r2SCAN gives Mn4Co4BiSb3 (space group P-43m) (remark: doubtful) a magnetic moment per atom of 1.0 μ_B/atom. rVV10 predicts that Ti3PtS3Se5 (space group P3m1) has a mean atomic volume of 22 Å^3/atom. r²SCAN+rVV10 gives orthorhombic Hf6Mn3NiIr2 (space group Immm, no. 71) a mean atomic volume of 16 Å^3/atom. SCAN+rVV10 predicts that W2GeSi (space group Fm-3m) has a mean atomic volume of 14 Å^3/atom.